We ran r2SCAN+SOC on CsKSnO$_3$ [Cmcm] and found that its valence-band spin splitting is 0.00 meV, its valence-band spin-splitting constant is 0.00 eV Å, its spin splitting of the conduction band is 0.00 meV and its conduction band spin splitting parameter α$_c$ is 0.00 eV Å.
We ran r2SCAN+SOC on SrCd(SO$_4$)$_2$ [P$\bar{3}$] and found that its valence-band spin splitting is 0.00 meV, its valence-band spin-splitting constant is 0.00 eV Å, its spin splitting of the conduction band is 0.00 meV and its conduction band spin splitting parameter α$_c$ is 0.00 eV Å.
When C4H6AgN3 [No. 33] is calculated with r2SCAN+SOC, the valence-band spin splitting is 0.00 meV and the spin splitting of the conduction band is 0.00 meV.
When Cs$_2$Ag$_2$CaCl$_6$ [C2/m] is calculated with r2SCAN+SOC, the valence-band spin splitting is 0.00 meV, the valence-band spin-splitting constant is 0.00 eV Å, the spin splitting of the conduction band is 0.00 meV and the conduction band spin splitting parameter α$_c$ is 0.00 eV Å.
We ran r2SCAN+SOC on Na$_3$Sr$_2$PaS$_6$ [C2/m] and found that its valence-band spin splitting is 0.00 meV, its valence-band spin-splitting constant is 0.00 eV Å, its spin splitting of the conduction band is 0.00 meV and its conduction band spin splitting parameter α$_c$ is 0.00 eV Å.
When C7H8BrNO [P-1] is calculated with r2SCAN+SOC, the valence-band spin splitting is 0.00 meV, the valence-band spin-splitting constant is 0.00 eV Å, the spin splitting of the conduction band is 0.00 meV and the conduction band spin splitting parameter α$_c$ is 0.00 eV Å.
We ran r2SCAN+SOC on Sr11InSb9 [Iba2] and found that its valence-band spin splitting is 0.00 meV, its spin splitting of the conduction band is 6 meV and its conduction band spin splitting parameter α$_c$ is 0.10 eV Å.
We ran r2SCAN+SOC on AgCu2VSe4 [P-42m] and found that its valence-band spin splitting is 0.00 meV and its spin splitting of the conduction band is 0.00 meV.
When InSbO$_4$ [P2$_1$/c] is calculated with r2SCAN+SOC, the valence-band spin splitting is 0.00 meV, the valence-band spin-splitting constant is 0.00 eV Å, the spin splitting of the conduction band is 0.00 meV and the conduction band spin splitting parameter α$_c$ is 0.00 eV Å.
When C$_{12}$H$_{13}$BF$_2$O$_4$ [P$\bar{1}$] is calculated with r2SCAN+SOC, the valence-band spin splitting is 0.00 meV, the valence-band spin-splitting constant is 0.00 eV Å, the spin splitting of the conduction band is 0.00 meV and the conduction band spin splitting parameter α$_c$ is 0.00 eV Å.
When Ba$_4$SnTe$_5$ [I4/mmm] is calculated with r2SCAN+SOC, the valence-band spin splitting is 0.00 meV, the valence-band spin-splitting constant is 0.00 eV Å, the spin splitting of the conduction band is 0.00 meV and the conduction band spin splitting parameter α$_c$ is 0.00 eV Å.
When CuAuS4 [P2/c] is calculated with r2SCAN+SOC, the valence-band spin splitting is 0.00 meV, the valence-band spin-splitting constant is 0.00 eV Å, the spin splitting of the conduction band is 0.00 meV and the conduction band spin splitting parameter α$_c$ is 0.00 eV Å.